| Crystal | Case | Method | Remark | Quadrupole coupling C_Q of ¹¹⁵In [MHz] | Field-gradient asymmetry η |
|---|---|---|---|---|---|
| amorphous InGaZnO4 cooled from the melt at 270 K/ps | In atom (bonded to 4 O and 1 H; to 5 O without the defect; 2.17 Å from the defect) at an O vacancy holding two H (charge 0; as two H on metals; the missing O was bonded to 2 In, 1 Ga and 1 Zn; nearest metals Ga at 1.8 Å, In at 2.2 Å, In at 2.3 Å, Zn at 2.3 Å and In at 3.6 Å) | DFT (r2SCAN) | such values missed their lab check, which had only other elements; a learned potential made the glass | -81 | 0.68 |